DFT results

Ho2C2Te [C2/m] (temperature: 300) was studied in r2SCAN (remark: without scattering by electrons; metallic, and in good metals electrons carry most of the heat; the lattice part leaves out scattering by electrons, so may be too high), where its lattice contribution to the thermal conductivity at 300 K, maximized over direction (Boltzmann equation, r2SCAN functional) equals 7.58 W/mK, its average lattice thermal conductivity κ_L at 300 K without isotope scattering (Boltzmann transport equation, r2SCAN) equals 6.86 W/mK, its lattice thermal conductivity along the a axis at 300 K from the Boltzmann transport equation with r2SCAN equals 6.00 W/mK, its BTE-calculated b-direction phonon thermal conductivity κ_ph at 300 K in r2SCAN equals 7.58 W/mK and its κ_ph ∥ c (300 K, BTE, r2SCAN) equals 6.48 W/mK.